DFT results

We ran PBEsol on ordered GaTe0.5Se0.5 (space group R-3m, #166) and found that its elastic constant C13 is 49.35 GPa, its elastic constant C33 is 83.95 GPa, its elastic constant C44 is 27.41 GPa, its Drude plasma energy (in the basal plane) is 7.501 eV, its Drude plasma energy (along c) is 7.313 eV and its resistivity times mean free path, ρλ (in the basal plane) is 9.842 10⁻¹⁶ Ω m².